Simulation summary

crystal; symmetry; case; method; remark; result
Y2AuGa3; P3m1, trigonal; -; r²SCAN; -; atomic volume 21 Å^3/atom
Hf2B3; Cmcm, orthorhombic; Co_{i}; r²SCAN; with one B atom pushed out of its site; change in cell volume induced by one extra cobalt atom 16.6 Å³